Formula	System	Functional	Remark	out-of-plane polarization change ΔP⊥ under a field of 1 MV/cm applied in the softer sense [μC/cm2]	Stored energy density U (E = 1 MV/cm, out of plane, softer polarity) [J/cm³]
La/Al co-doped SrTiO3 perovskite (1 La replacing Sr and 1 Al replacing Ti per 4 f.u.)	lowest-energy ordering identified, epitaxial (001) film strained biaxially by -2%, P2, axes apc ≤ bpc, single-domain state at T = 0 K, strain held fixed	DFT (LDA)	the same calculation in r2SCAN+rVV10 missed its lab check; for one orientation of the dopants; r2SCAN+rVV10 missed a lab check of how strain shifts anatase's soft mode; omits the quantum motion that keeps real SrTiO3 non-polar	5.82	2.86